Simulation summary

We ran RPBE//r²SCAN+rVV10 on the reaction SiCl2(g) + H* → SiHCl2* (insertion in a surface bond) at a surface Si atom on hydrogen-terminated Si(001)-2×1 surface (2.36 nm² supercell) (remark: not checked against measurements) and found that its E_ads before reaction (negative = bound) is 0.28 eV and its energy of the product relative to the separated reactants is -1.07 eV.

We ran ωB97M-V//r²SCAN+rVV10 on the etch step (*O)3Si(OH) + HCl(g) → (*O)2SiCl(OH) + *OH (HCl breaking the Si-O back bond) on a-SiO2 with 4.1 OH/nm² (one Si at the site coordinated before the step to O at 1.60, 1.63, 1.64 and 1.64 Å, 1.45 nm² simulation cell) (remark: not checked against measurements; one patch of a glass that a learned potential made; one site of one small amorphous model; the surface is metastable, as it has a lower form) and found that its E_ads before reaction (negative = bound) is -0.33 eV, its E(product) − E(separated reactants) is -0.50 eV and its best-site reaction energy, ΔEr, with the separated reactants as the zero of energy is -1.07 eV.